First-principles data

When unstrained SiC (3C, F-43m) is measured, the band gap is 2.4 eV (300 K).
Q: What does GGA-PBEsol give for zinc blende SiC ((110) plane strained biaxially by +1.5%)?
A: The calculated energy band gap is 1.12 eV.

Task: estimate the SevenNet-0 (machine-learned potential) result for Ni4Cu3 [R3].
Answer: arithmetic mean of the Voigt and Reuss shear moduli 58.21 GPa, Young's modulus E in the Hill approximation 158.1 GPa, C11 277.8 GPa, C12 145.6 GPa, C13 133.3 GPa and C33 294.1 GPa

Task: estimate the r²SCAN result for K3HCl2 [P-3m1] ([11-20] axis strained uniaxially by +0.75%).
Answer: mean atomic volume 28.7 A^3/atom

Task: estimate the GGA-PBEsol result for hexagonal ZnTiO3 ((0001) plane strained biaxially by +2.4%).
Answer: E_strain 14.57 meV/atom and average in-plane normal stress (+ tensile, − compressive) 9.342 GPa

Task: estimate the SevenNet-l3i5 (machine-learned potential) result for InGa2N2As [P3m1] (+3.6% (10-10) biaxial strain, out-of-plane dimension fixed).
Answer: E_strain 26.75 meV/atom and average in-plane normal stress (+ tensile, − compressive) 6.520 GPa

Q: What does MS1 give for SrMgGa4 [P6/mmm]?
A: The D(E) averaged from about 0.2 eV below to about 0.2 eV above EF is 0.456 states/eV per atom.

Task: estimate the r²SCAN result for K3CrMo2O6 [C2/m] (remark: not the ground state; doubtful: the cell isn't fully relaxed).
Answer: highest spin magnetic moment among all atomic sites 2.649 Bohr magnetons

Q: What does r2SCAN+D3(BJ) give for Ti3V2WRh3Ga3 [Imm2]?
A: The calculated energy band gap is 0.00 eV.

Task: estimate the PET-OMAD-S (machine-learned potential) result for 2H-ScCuO2 (strained +1.12% in shear between [0001] and [11-20]) (remark: doubtful: differences from other cells or methods may come from unequal k-meshes, smearings or other settings).
Answer: average lattice thermal conductivity at room temperature 9.122 W/(m·K), κL (⊥ c, 300 K) 9.877 W/(m·K), lattice contribution to the c-axis thermal conductivity at room temperature 7.613 W/(m·K) and mean κ_lat of the monoisotopic crystal at room temperature 9.180 W/(m·K)

Task: estimate the r²SCAN result for Li2TlAlSe4 [I-4].
Answer: hole effective mass (harmonic mean over directions) 0.544 m0

Q: What does PET-OMat-S+D3(BJ) (machine-learned potential) give for HfSSe [P3m1] (external pressure of 4 GPa) (remark: without LO-TO splitting)?
A: The highest Γ-point phonon frequency is 343 cm-1.

Q: What does r²SCAN give for K2Na2MgZn3P4 [Fmm2] (remark: doubtful)?
A: The hole effective mass (harmonic mean over directions) is 0.576 m0.

Q: What does GGA-PBEsol give for Ni2TaAl3 [Cmmm]?
A: The formation energy is -0.37 eV atom⁻¹.

Task: estimate the PET-OMat-S (machine-learned potential) result for In5Al3N4Sb4 [R3m] (remark: without LO-TO splitting).
Answer: highest Γ-point phonon frequency 717 cm-1

Q: What does r²SCAN give for ordered Cd0.25Zn0.75Se0.25Te0.25S0.5 [Amm2]?
A: The mean atomic volume is 23.9 A^3/atom.

Q: What does GGA-PBEsol give for Cu3Ir4Si2 [P-3m1]?
A: The D(E) averaged from about 0.2 eV below to about 0.2 eV above EF is 0.508 states/eV per atom, the arithmetic mean of the Voigt and Reuss shear moduli is 100.0 GPa, the Young's modulus E in the Hill approximation is 266.7 GPa, the C11 is 419.1 GPa, the C12 is 221.9 GPa and the C13 is 182.2 GPa.

Task: estimate the OFR2 result for Sb2Al3P5 [I-4m2] (external pressure of 3 GPa).
Answer: calculated energy band gap 0.00 eV

Task: estimate the r²SCAN result for Ba2SrSeO6 [Fm-3m] (fixed Ba2CaSeO6 cell).
Answer: mean NN distance 2.067 Å and average of the 6 shortest interatomic distances from the Sr site 2.317 Å

Task: estimate the GGA-PBEsol result for ordered NbW0.5Mo0.5 [Cmm2].
Answer: Poisson's ratio (Voigt–Reuss–Hill average) 0.331, longitudinal wave velocity of the polycrystalline aggregate 5.499 km s⁻¹, transverse sound velocity vt of the polycrystalline aggregate 2.765 km s⁻¹ and Debye temperature ΘD from the average sound velocity 363.4 K

Q: What does HSE give for ordered Ru2NiAl1.5Ga1.5 [I4/mmm]?
A: The D(E) averaged from about 0.4 eV below to about 0.4 eV above EF is 0.340 states/eV per atom and the ω_max(Γ) of the simulation cell is 336.0 cm-1.

Task: estimate the WC result for SnTe3 [P4/mmm] (remark: without LO-TO splitting).
Answer: highest Γ-point phonon frequency 146 cm-1

Q: What does r2SCAN+rVV10 give for Pt3S4O2 [R3]?
A: The hole effective mass (harmonic mean over directions) is 0.979 m0 and the enthalpy of mixing ΔH_mix from the P-3m1 end members PtO2 and PtS2 is 62.55 meV/atom.

Q: What does PET-OMat-S (machine-learned potential) give for ordered Mg0.5Zn0.5Se [P-4m2] ((001) plane strained biaxially by +1.5%)?
A: The mean atomic volume is 25.6 A^3/atom.

Task: estimate the r²SCAN result for AuIrS2 [R-3m].
Answer: formation energy -0.46 eV atom⁻¹

Q: What does PET-MAD-S 1.6 (machine-learned potential) give for Hg2MgSTe2 [Cm]?
A: The lowest Γ-point phonon frequency excluding acoustic modes (imaginary reported as negative) is 20.44 cm-1, the average lattice thermal conductivity at room temperature is 0.770 W/(m·K) and the mean κ_lat of the monoisotopic crystal at room temperature is 0.774 W/(m·K).

Q: What does AM05 give for KRbPdO2 [C2/m]?
A: The average electronic part of the relative permittivity is 4.427 and the directionally averaged long-wavelength refractive index is 2.104.

Q: What does r²SCAN give for SrMg2Ti2O7 [Imm2]?
A: The calculated minimum direct energy gap is 3.381 eV.

Experiment gives unstrained GaN (2H, P63mc) a band gap of 3.44 eV (direct).
Task: estimate the N12-SX result for wurtzite GaN [P63mc] ([1-100] axis strained uniaxially by +1.2%).
Answer: calculated minimum direct energy gap 3.377 eV

Q: What does r2SCAN+D3(BJ) give for ordered Cd0.8Mg0.2S0.8Se0.2 [R3m] ((11-20) plane strained biaxially by +0.8%)?
A: The mean atomic volume is 25.3 A^3/atom.

Q: What does HSE give for BaLaAgS3 [Cmcm] ([001] axis strained uniaxially by -3%) (remark: without LO-TO splitting)?
A: The highest Γ-point phonon frequency is 285 cm-1.

Q: What does MACE-MPA-0 (machine-learned potential) give for Cu2ZrTe3 [C2/m] (external pressure of 4 GPa) (remark: without LO-TO splitting)?
A: The highest Γ-point phonon frequency is 205 cm-1.

Q: What does PET-OMat-S (machine-learned potential) give for V2Ag2C [R-3m]?
A: The mean atomic volume is 13.8 A^3/atom.